DFT results

Compound, System, Method, Remark, Increase in s-electron count within the atomic sphere relative to the same atom without the defect
a-In–Ga–Zn–O with cation ratio In:Ga:Zn = 5:1:6, "In atom (with a share of the trapped electrons; neighbours O at 2.18, 2.18, 2.20, 2.20 and 2.47 Å; nearest metal In at 2.89 Å; 1.91 Å from the defect) at an O vacancy (charge 0; the missing O was bonded to 2 In and 2 Zn; nearest metals In at 1.6 Å, In at 1.9 Å, Zn at 2.3 Å, Zn at 2.7 Å and Zn at 2.9 Å)", r2SCAN meta-GGA, a learned potential made the glass, 0.05